Simulation summary

GGA-PBEsol predicts that cubic Rb₃SbSe₄ [I-43m, cubic] has a static dielectric constant ε0 of 8.